{"formula": "amorphous In-Ga-Zn oxide (In:Ga:Zn = 3:1:2)", "case": "O atom (bonded to 3 In and 1 Zn; 3.04 Å from the defect) at interstitial H (charge -1; as a hydroxyl; nearest metals Ga at 2.3 Å, In at 2.7 Å, In at 2.7 Å, Zn at 3.1 Å and In at 3.2 Å)", "xc": "LAK on r2SCAN geometries", "remark": "such values missed their lab check; a learned potential made the glass; metals trap two of the electrons, and in HSE06 such forms are almost never as stable as charge +1; includes a lasting rearrangement of the glass", "quadrupole coupling C_Q of ¹⁷O [MHz]": 1.92}
{"formula": "polar orthorhombic (Pca21) HfO2", "case": "(101) film at -1% biaxial strain, uniform polarization reversal with the polar and spacer layers swapping roles", "xc": "r2SCAN+rVV10", "remark": "this method missed its lab check; real films switch at far lower fields", "intrinsic coercive field from the path's steepest slope (forward) [MV/cm]": 14.5, "intrinsic coercive field from the path's steepest slope (backward) [MV/cm]": 14.5}
{"formula": "adsorbate-free cubic-phase TaN(100) with structural distortion", "case": "surface Ta atom (bonded to 5 N, and to S of the adsorbate; 0.6 Å below the adsorbate-free surface's top heavy atom) beside intact adsorbed EtSH, adsorbate coverage of 0.65 per nm²", "xc": "RPBE ΔSCF on r2SCAN+rVV10 geometries", "remark": "its lab check passed, but had no case like this; the thin slab distorts; the surface is metastable, as it has a lower form; the slab is probably too thin, so it may be 0.4 eV off; its calibration, in a metal, may not carry over", "core-level Ta 4f7/2 binding energy (from the Fermi level, calibrated to one measured line) [eV]": 23.75}
{"formula": "reaction Al(Me-amd)Cl2* → AlCl2* + Me-amd* on Al-terminated RuAl(100)", "case": "Me-amd: N,N'-dimethylacetamidinate", "xc": "harmonic transition-state theory on RPBE//rev-vdW-DF2", "log10 of the forward rate constant in s⁻¹ (200 °C)": 1.0, "log10 of the forward rate constant in s⁻¹ (300 °C)": 3.3, "log10 of the forward rate constant in s⁻¹ (400 °C)": 4.9, "log10 of the backward rate constant in s⁻¹ (300 °C, per site at unit coverages)": 3.5, "log10 of the reaction probability per collision from the gas (300 °C)": -10.2}
{"formula": "the aqueous conversion of [Ru(NH2OH)2(H2O)4]³⁺ (octahedral, doublet, ligand bound by 1 O on N and 1 amine N, protonated at O on N and amine N) to [Ru(NH2OH)2(H2O)4]³⁺ (octahedral, doublet, ligand bound by 2 amine N, protonated at O on N ×2)", "case": "ligand, in any protonation state: hydroxylamine", "xc": "ωB97M-V/SMD//B3LYP-D4 with no outer waters", "remark": "not checked against measurements", "standard Gibbs energy change at 25 °C [kJ/mol]": 4.3}
{"formula": "gas-phase reaction WI5 → WI4 + I", "xc": "a collision-limit estimate on ωB97M(2)//PBE0-D3(BJ)", "remark": "not checked against measurements", "log10 of an upper bound on the high-pressure rate constant in s⁻¹ (200 °C)": 1.6, "log10 of an upper bound on the high-pressure rate constant in s⁻¹ (300 °C)": 4.1, "log10 of an upper bound on the high-pressure rate constant in s⁻¹ (400 °C)": 5.8}
{"formula": "amorphous InGaZnO4", "case": "O atom (bonded to 2 In and 2 Zn; 2.78 Å from the defect) at interstitial H (charge +1; as a hydroxyl; nearest metals Ga at 2.4 Å, Zn at 2.5 Å, Zn at 2.7 Å, Zn at 2.8 Å and Ga at 2.9 Å)", "xc": "LAK on r2SCAN geometries", "remark": "such values missed their lab check; a learned potential made the glass; includes a lasting rearrangement of the glass", "quadrupole coupling C_Q of ¹⁷O [MHz]": 2.88}
{"formula": "amorphous In-Zn oxide (In:Zn = 1:2)", "case": "H atom (neighbours Zn at 1.66 Å (which has 3 O), In at 2.18 Å (5 O); nearest O at 2.35 and 2.47 Å) with the most spin in its sphere at interstitial H (charge 0; as H on metal; nearest metals Zn at 1.7 Å, In at 2.2 Å, Zn at 2.3 Å, Zn at 2.7 Å and In at 3.2 Å)", "xc": "HSE06 on r2SCAN geometries", "remark": "a learned potential made the glass; the structure isn't a minimum in HSE06; this form is never the stable one in HSE06", "isotropic ¹H hyperfine coupling [MHz]": 912, "principal ¹H hyperfine value (smallest in size) [MHz]": 910, "principal ¹H hyperfine value (middle in size) [MHz]": 912, "principal ¹H hyperfine value (largest in size) [MHz]": 914}
{"formula": "atomistic model 2 of SiO2 on the (001) surface of silicon", "case": "regular Si-Si bond with added H and OH (charge 0; 0.6 Å into the Si from the interface; nearest its centre are Si at 0.7 Å, O at 1.3 Å and O at 1.4 Å) in a stack", "xc": "PBEsol on HSE06 geometries", "remark": "atoms' shifts narrowly missed their lab check; one small model of the interface", "initial-state Si 2p binding-energy shift caused by the defect (one atom 0.7 Å from the defect's centre) [eV]": 0.09, "initial-state O 1s binding-energy shift caused by the defect (one atom 1.3 Å from the defect's centre) [eV]": 0.19, "initial-state O 1s binding-energy shift caused by the defect (one atom 1.4 Å from the defect's centre) [eV]": -0.16, "initial-state Si 2p binding-energy shift caused by the defect (one atom 2.8 Å from the defect's centre) [eV]": 0.21, "initial-state Si 2p binding-energy shift caused by the defect (one atom 2.9 Å from the defect's centre, the lower in value of 2 sorts there) [eV]": -0.12, "initial-state Si 2p binding-energy shift caused by the defect (one atom 2.9 Å from the defect's centre, the higher in value of 2 sorts there) [eV]": -0.01}
{"formula": "cleavage of the Si–N bond in the silicon nitride model cluster Si(NH2)2(OH)-NHSiH3 by aqueous OH⁻ in the presence of N(CH3)4⁺", "case": "3 additional explicit water molecules, 1 M preassociated etchant, associative pathway", "xc": "ωB97M-V/SMD//B3LYP-D4", "remark": "this method missed its lab check; ωB97M-V's Si-N barriers are far below those from measured etch rates", "Gibbs energy barrier at 25 °C (largest rise from the reactants or any minimum reached first) [kJ/mol]": 58.6, "log10 of the Eyring rate per bond in s⁻¹ (25 °C, 1 mol/L of preassociated etchant)": 2.5}
{"formula": "aluminium (Al)", "sg": "#225", "case": "cleavage along a (111) plane doped with Te at Al sites, Te areal density 3.63 nm⁻², i.e. 1 per 4 in-plane primitive cells, uncharged cell, interlayer spacing 2.30 Å at the cut", "xc": "r2SCAN", "remark": "the guests' form in the crystal is probably only metastable", "rigid separation energy (rigidly separated, far apart) [J/m²]": 1.261}
{"formula": "gas-phase ion-pair formation e⁻ + SiMe2F(NHSiMe3) → SiMe2(NHSiMe3)⁺ + F⁻ + e⁻", "xc": "r2SCAN-D4//ωB97X-D3(BJ)", "remark": "not checked against measurements", "thermochemical threshold energy at 0 K [eV]": 9.01}
{"formula": "amorphous indium gallium zinc oxide with an atomic ratio of In:Ga:Zn = 3:2:1", "case": "hydroxyl's H at interstitial H (charge +1)", "xc": "HSE06 on r2SCAN geometries", "remark": "such values missed their lab check, which had only other elements; a learned potential made the glass; some sites include a lasting rearrangement of the glass", "size of the quadrupole coupling C_Q of ²H (mean over 8 sites) [MHz]": 0.242, "size of the quadrupole coupling C_Q of ²H (lowest of 8 sites) [MHz]": 0.152, "size of the quadrupole coupling C_Q of ²H (highest of 8 sites) [MHz]": 0.284, "scatter (1σ) of the size of the quadrupole coupling C_Q of ²H (over 8 sites) [MHz]": 0.040}
{"formula": "gas-phase reaction Sb(NEt2)3 → Sb(NEt2)2 + NEt2", "xc": "a collision-limit estimate on CCSD(T)//PBE0-D3(BJ)", "remark": "not checked against measurements", "log10 of an upper bound on the high-pressure rate constant in s⁻¹ (200 °C)": -4.8, "log10 of an upper bound on the high-pressure rate constant in s⁻¹ (300 °C)": -0.3, "log10 of an upper bound on the high-pressure rate constant in s⁻¹ (400 °C)": 2.9}
{"formula": "carbon (C)", "sg": "#227", "case": "substitutional Co, each chemical potential set to the energy per atom of the pure element", "xc": "HSE06", "remark": "a hybrid suits this metal reservoir poorly; not checked against measurements", "formation energy with Fermi level in mid gap [eV]": 7.00, "most stable charge with Fermi level in mid gap [e]": 0.00, "formation energy with Fermi level at valence band top (charge +1) [eV]": 5.09, "formation energy with Fermi level at valence band top (charge 0) [eV]": 7.00, "formation energy with Fermi level at valence band top (charge -1) [eV]": 10.26, "formation energy with Fermi level at valence band top (charge -2) [eV]": 14.77}
{"formula": "moly disilicide (MoSi2)", "sg": "#139", "case": "Si-site Ga", "xc": "RPBE + defect scattering theory", "remark": "not checked against measurements; only the initial slope, as a whole at.% may add far less; may not be converged with the cell's size", "residual resistivity in the dilute limit (averaged over directions) [μΩ cm per at.%]": 11.0}
{"formula": "a-Si3N4 with an areal density of 4.3 per nm² for NH2 and 4.3 per nm² for NH", "case": "(cyclopentadienyl)tris(dimethylamido)hafnium adsorbed on a full inhibitor layer of butyltrihydroxysilane (bound by Si(nBu)(OH)3 + NH2* → SiC4H11O3* + NH3; 3.4 per nm²), lateral cell area: 1.16 nm²", "xc": "transition-state theory on r2SCAN+rVV10", "remark": "not checked against measurements; one patch of a glass that a learned potential made; the slab has a lower form; with estimated vibrations", "log10 of the rate constant of molecular desorption in s⁻¹ (150 °C)": 11.8}
{"formula": "asymmetric Σ9 (5 5 11)/(1 1 13) grain boundary with tilt axis [1-10] in face-centered cubic copper", "xc": "RPBE", "remark": "not checked against measurements; may depend on the cell's size", "work of separation [J/m²]": 2.11}
{"formula": "anatase cell of 8 TiO2 units in which magnesium replaces 1 of the titanium atoms and 1 oxygen atom is missing", "case": "lowest-energy ordering found, mechanically free, monoclinic Cm, ideal anatase axes chosen so that a ≤ b", "xc": "r2SCAN+rVV10", "remark": "not checked against measurements; the anatase cell is probably only metastable", "lattice constant a [Å]": 3.725, "lattice constant b [Å]": 3.865, "lattice constant c [Å]": 9.839, "volume per formula unit [Å³]": 35.39, "largest deviation of a cell angle from 90° [degrees]": 1.9}
{"formula": "SiBr2Cl2 surface species on a TaSi2(10-12) slab with silicon termination", "xc": "rev-vdW-DF2", "remark": "this method missed its lab check on binding energies", "harmonic free energy of adsorption at 10 Pa (200 °C) [eV]": 0.83, "harmonic free energy of adsorption at 10 Pa (300 °C) [eV]": 1.09, "harmonic free energy of adsorption at 10 Pa (400 °C) [eV]": 1.34}
{"formula": "bimolecular gas-phase O-transfer step from MoO2F2 + CO to MoOF2 + CO2", "xc": "ωB97M-V//ωB97X-D3(BJ)", "remark": "this method missed its lab check on activation energies", "activation enthalpy at 298 K (from separated reactants, triplet path) [kJ/mol]": 280.3}
{"formula": "CH3C(CH3)O* on Ru(0001)", "xc": "r2SCAN+rVV10//rev-vdW-DF2", "remark": "the same calculation in rev-vdW-DF2 missed its lab check on binding energies", "harmonic free energy of adsorption at 10 Pa (200 °C) [eV]": 0.05, "harmonic free energy of adsorption at 10 Pa (300 °C) [eV]": 0.34, "harmonic free energy of adsorption at 10 Pa (400 °C) [eV]": 0.62}
{"formula": "diamond cubic elemental silicon", "case": "interstitial Si, charge +2, Td symmetry, atom: the defect's Si, with 10 Si as neighbours", "xc": "r2SCAN", "single-atom (Einstein) wavenumber (stiffest axis, with all other atoms held) [cm-1]": 242, "single-atom (Einstein) wavenumber (middle axis, with all other atoms held) [cm-1]": 242, "single-atom (Einstein) wavenumber (softest axis, with all other atoms held) [cm-1]": 241, "single-atom (Einstein) wavenumber (stiffest axis, with all other atoms held, 64-site cell, one k-point) [cm-1]": 241}
{"formula": "bare TiN(100) slab", "case": "reaction Si(nBu)(OH)3 → Si(nBu)(OH)2* + OH* (Si(nBu)(OH)3 = butyltrihydroxysilane), 1.16 nm² supercell, gas pressure 10 Pa", "xc": "transition-state theory on rev-vdW-DF2//r2SCAN+rVV10", "remark": "this method missed its lab check on sticking probabilities; the product can fall back, so it assumes a further step that takes 1 s; with estimated vibrations", "log10 of the net rate per site in s⁻¹, ignoring competing reactions (150 °C)": -3.3, "log10 of the net rate per site in s⁻¹, ignoring competing reactions (250 °C)": -3.6, "log10 of the net rate per site in s⁻¹, ignoring competing reactions (350 °C)": -5.5, "log10 of the net rate per site in s⁻¹, ignoring competing reactions (450 °C)": -6.9}